Simulation summary

Task: estimate the r²SCAN+rVV10 result for Co2 Nb1 Te2 [Pnma].
Answer: density 7.77 g/cm³, energy above competing phases 106 meV/atom, cohesive energy 4.61 eV/atom and states at Fermi level 0.34 per eV per atom

Q: What does revTPSS give for Ag17 Cu23 [P1]?
A: The density is 10.02 g/cm³ and the states at Fermi level is 0.29 per eV per atom.

Task: estimate the r²SCAN result for Ga2 O5 Ra2 [Pbca].
Answer: density 7.32 g/cm³, energy above competing phases 44 meV/atom and cohesive energy 4.98 eV/atom

Q: What does r²SCAN give for Al2 Ga2 Pr1 [I4/mmm]?
A: The density is 5.60 g/cm³, the energy above competing phases is 1 meV/atom and the states at Fermi level is 0.41 per eV per atom.

Task: estimate the r²SCAN result for Co3 Pd2 [I4/mmm].
Answer: density 10.21 g/cm³, energy above competing phases 32 meV/atom, cohesive energy 4.46 eV/atom and states at Fermi level 0.95 per eV per atom

Q: What does r²SCAN give for Fe1 S24 Sc24 Se23 [P1]?
A: The density is 4.04 g/cm³, the energy above competing phases is 95 meV/atom, the cohesive energy is 4.89 eV/atom and the states at Fermi level is 0.00 per eV per atom.

Q: What does r²SCAN give for Ge2 Y1 [Cmmm]?
A: The density is 6.03 g/cm³, the energy above competing phases is 44 meV/atom, the cohesive energy is 4.60 eV/atom and the states at Fermi level is 0.39 per eV per atom.

Q: What does r²SCAN+rVV10 give for Si1 Te4 Zn2 [I-42m]?
A: The density is 5.33 g/cm³, the energy above competing phases is 13 meV/atom and the cohesive energy is 2.93 eV/atom.

Task: estimate the r²SCAN+rVV10 result for Bi2 Ca3 Tl1 [Immm].
Answer: density 6.59 g/cm³, energy above competing phases -8 meV/atom, cohesive energy 3.23 eV/atom and states at Fermi level 0.13 per eV per atom

Task: estimate the r²SCAN result for Cu2 H1 Ni1 [P4/nmm].
Answer: density 8.78 g/cm³, energy above competing phases 1 meV/atom, cohesive energy 3.69 eV/atom and states at Fermi level 0.28 per eV per atom

Q: What does r²SCAN give for Hf4PdAu [P4/mmm]?
A: The density is 14.23 g/cm³, the energy above competing phases is 2 meV/atom, the cohesive energy is 5.98 eV/atom and the states at Fermi level is 0.63 per eV per atom.

Task: estimate the r²SCAN result for O5 Ti2 V1 [Cmcm].
Answer: density 4.11 g/cm³, energy above competing phases 25 meV/atom, cohesive energy 6.62 eV/atom and states at Fermi level 0.19 per eV per atom

Task: estimate the r²SCAN+rVV10 result for Ge1 Sb3 Te6 [P2₁/m].
Answer: density 6.10 g/cm³, energy above competing phases 65 meV/atom, cohesive energy 2.80 eV/atom and states at Fermi level 0.34 per eV per atom

Task: estimate the r²SCAN result for Cs1 Nb12 S16 [P-3] (non-spin-polarized).
Answer: density 5.24 g/cm³, cohesive energy 5.64 eV/atom and states at Fermi level 0.314 per eV per atom

Q: What does r²SCAN give for Fe3 Pd13 [Amm2]?
A: The density is 11.04 g/cm³, the energy above competing phases is 17 meV/atom, the cohesive energy is 4.33 eV/atom and the states at Fermi level is 0.60 per eV per atom.

Task: estimate the r²SCAN result for F5 K1 Sb1 Tl1 [Cmcm].
Answer: density 5.27 g/cm³, energy above competing phases -11 meV/atom and cohesive energy 3.78 eV/atom